Compound	Space group	Method	Valence-band N_v*K* at the HSE06 level	HSE06 hole effective mass along the lightest direction [m₀]	HSE06-calculated hole mass m_h along the highest-mass direction [m₀]	HSE06 minimum direct VB1–VB2 splitting near the VBM [eV]	Assured hole Fermi surface complexity factor (HSE06)	Assured HSE06 hole DOS effective mass [m₀]
Mg4 S1 Te3	I-42m, No. 121	HSE	1.8	1.38	1.46	0.01	1.8	2.07